Crystal & Space group & Functional & Remark & Calculated onset above band gap [eV] & Onset of direct absorption at 10 per μm [eV] & Direct absorption at 589 nm [per μm] & Efficiency of an ideal solar cell 0.5 μm thick by direct absorption [%] \\
\hline
GdHS & P-6m2, #187 & r²SCAN shifted to the HSE06 gap & - & 0.70 & 3.66 & 0.00 & 2.1 \\
TlDyP$_2$Se$_6$ & P2$_1$, #4 & r²SCAN+rVV10 shifted to the HSE06 gap & 4f levels left out & 0.36 & 2.88 & 0.00 & 11.7 \\